Task: estimate the r2SCAN linear response, Monte Carlo result for GaFe8 (R-3, rhombohedral) (transition: Curie).
Answer: Curie point from linear-response theory 1539 K

Q: What does r2SCAN linear response, Monte Carlo give for AlNi4Fe3 (I4/mmm, tetragonal) (transition: Curie)?
A: The Curie point from linear-response theory is 1261 K.